Task: estimate the LDA result for CoNiGeSi3 in R3m.
Answer: near-Fermi-level density of states (DOS, window half-width ≈ 0.2 eV) 0.194 states/eV per atom

Q: What does r2SCAN+rVV10 give for Sc2Pd3Ag in P4mm?
A: The near-Fermi-level density of states (DOS, window half-width ≈ 0.2 eV) is 0.566 states/eV per atom.

Q: What does OFR2 give for MoOs3 in Pmmn (-0.75% (100) biaxial strain)?
A: The near-Fermi-level density of states (DOS, window half-width ≈ 0.2 eV) is 0.790 states/eV per atom.

Q: What does HSE give for B1 indium phosphide (-0.5% (001) biaxial strain)?
A: The near-Fermi-level density of states (DOS, window half-width ≈ 0.2 eV) is 0.413 states/eV per atom, the mean carrier speed at the Fermi energy is 8.234 10⁵ m/s, the E_strain is 0.233 meV/atom and the average in-plane stress (σ_xx + σ_yy)/2 (tensile > 0) is -0.615 GPa.

Q: What does HISS give for ZnGaSnBi3 in Imm2?
A: The near-Fermi-level density of states (DOS, window half-width ≈ 0.2 eV) is 0.040 states/eV per atom.

Task: estimate the HSE result for beta-NiZn in Pm-3m.
Answer: near-Fermi-level density of states (DOS, window half-width ≈ 0.2 eV) 0.469 states/eV per atom and mean carrier speed at the Fermi energy 5.843 10⁵ m/s

Q: What does LDA give for In3Al2N4Sb in R3m (pressure: 4.5 GPa)?
A: The near-Fermi-level density of states (DOS, window half-width ≈ 0.2 eV) is 0.170 states/eV per atom.

Task: estimate the GGA-PBEsol result for Co5Cu2 in Immm.
Answer: near-Fermi-level density of states (DOS, window half-width ≈ 0.2 eV) 1.056 states/eV per atom, spin polarisation of the electronic states near the Fermi level -70.67 % and largest atomic spin magnetic moment 1.640 μB

Task: estimate the AM05 result for U2NiHgSn2 in P-6m2.
Answer: near-Fermi-level density of states (DOS, window half-width ≈ 0.2 eV) 1.604 states/eV per atom, spin polarisation of the electronic states near the Fermi level 33.10 % and largest atomic spin magnetic moment 2.108 μB

Task: estimate the r2SCAN+rVV10 result for Ti2Ta5 in I4/mmm.
Answer: near-Fermi-level density of states (DOS, window half-width ≈ 0.2 eV) 1.588 states/eV per atom

Q: What does r²SCAN give for Ca4Zn2Al in R-3m?
A: The near-Fermi-level density of states (DOS, window half-width ≈ 0.2 eV) is 0.712 states/eV per atom.

Q: What does r2SCAN+SOC give for Zr6PdSe2 in P-62m (pressure: 5 GPa)?
A: The near-Fermi-level density of states (DOS, window half-width ≈ 0.2 eV) is 0.497 states/eV per atom.

Task: estimate the LDA result for Mn5Ru in Amm2.
Answer: near-Fermi-level density of states (DOS, window half-width ≈ 0.2 eV) 1.195 states/eV per atom

Task: estimate the r²SCAN result for Pd3Si4 in R-3m (-2.4% biaxial strain in the (0001) plane).
Answer: near-Fermi-level density of states (DOS, window half-width ≈ 0.2 eV) 0.342 states/eV per atom, E_strain 11.73 meV/atom and average in-plane stress (σ_xx + σ_yy)/2 (tensile > 0) -4.576 GPa

Task: estimate the HSE result for V3Ga (vanadium-gallium) in P63/mmc (keeping the V3Sn lattice).
Answer: near-Fermi-level density of states (DOS, window half-width ≈ 0.2 eV) 0.532 states/eV per atom, spin polarisation of the electronic states near the Fermi level 12.54 % and largest atomic spin magnetic moment 0.894 μB

Task: estimate the GGA-PBEsol result for Ir2AgZn5 in I4/mmm (+0.5% uniaxial strain along [100]).
Answer: near-Fermi-level density of states (DOS, window half-width ≈ 0.2 eV) 0.384 states/eV per atom, E_strain 0.212 meV/atom and σ_uniaxial (tensile > 0) 0.930 GPa